Calculated properties

## rhombohedral B1 Ga1 P2 [No. 160]
PBEsol results
elastic constant C13: 50.73 GPa
elastic constant C33: 282.1 GPa
elastic constant C44: 73.13 GPa
Poisson's ratio (Hill average): 0.210
Vickers hardness (empirical estimate): 12.13 GPa
longitudinal speed of sound in a polycrystal: 7.600 km/s